Calculated properties

We ran r2SCAN+rVV10 on amorphous Sn14Te86 (remark: a learned potential made the glass) and found that its material density is 5.927 g/cm3, its elastic modulus (E) is 21.065 GPa, its mean coordination number ⟨r⟩ is 2.677, its average distance between bonded atoms is 2.924 angstrom and its formation energy relative to the pure elements is 0.039 eV per atom.
We ran r2SCAN+rVV10 on As<sub>18</sub>Ge<sub>14</sub>Ga<sub>6</sub>Se<sub>62</sub> glass (remark: a learned potential made the glass) and found that its material density is 4.35 g/cm3.
When 76.3SnO<sub>2</sub>-16.1GeO<sub>2</sub>-7.5Ga<sub>2</sub>O<sub>3</sub> glass (mol%) is calculated with r2SCAN+rVV10 (remark: a learned potential made the glass), the material density is 6.05 g/cm3.
We ran r2SCAN+rVV10 on Y<sub>0.56</sub>Si<sub>0.44</sub>O<sub>1.594</sub>N<sub>0.084</sub> glass (remark: a learned potential made the glass) and found that its material density is 4.101 g/cm3, its elastic modulus (E) is 101.009 GPa, its average cation coordination is 5.397, its average distance between bonded atoms is 2.098 angstrom and its formation energy relative to the pure elements is -3.380 eV per atom.
We ran r2SCAN+rVV10 on 51ZrO<sub>2</sub>-35SiO<sub>2</sub>-14HfO<sub>2</sub> glass (mol%) (remark: a learned potential made the glass) and found that its material density is 4.89 g/cm3.
When 33.1Al<sub>2</sub>O<sub>3</sub>-56.1HfO<sub>2</sub>-10.8Sc<sub>2</sub>O<sub>3</sub> glass (mol%) is calculated with r2SCAN+rVV10 (remark: a learned potential made the glass), the material density is 6.192 g/cm3, the elastic modulus (E) is 161.034 GPa, the average cation coordination is 5.582, the average distance between bonded atoms is 1.997 angstrom and the formation energy relative to the pure elements is -3.515 eV per atom.
We ran r2SCAN+rVV10 on 56.5ZnO-13Ga<sub>2</sub>O<sub>3</sub>-16.9SnO<sub>2</sub>-13.6WO<sub>3</sub> glass (mol%) (remark: a learned potential made the glass) and found that its material density is 6.03 g/cm3.
When 73.8SiO<sub>2</sub>-23.6ZrO<sub>2</sub>-2.6P<sub>2</sub>O<sub>5</sub> glass (mol%) is calculated with r2SCAN+rVV10 (remark: a learned potential made the glass), the material density is 2.78 g/cm3.
When amorphous Ni82P18 is calculated with r²SCAN (remark: a learned potential made the glass), the material density is 8.281 g/cm3, the mean coordination number ⟨r⟩ is 11.837, the average distance between bonded atoms is 2.456 angstrom and the formation energy relative to the pure elements is -0.206 eV per atom.
When 65Ta<sub>2</sub>O<sub>5</sub>-35Sc<sub>2</sub>O<sub>3</sub> glass (mol%) is calculated with r2SCAN+rVV10 (remark: a learned potential made the glass), the material density is 6.79 g/cm3.
We ran r²SCAN on amorphous Fe71B23Ge6 (remark: a learned potential made the glass) and found that its material density is 7.32 g/cm3.
When amorphous Al64Sr27Si9 oxide is calculated with r2SCAN+rVV10 (remark: a learned potential made the glass), the material density is 3.38 g/cm3.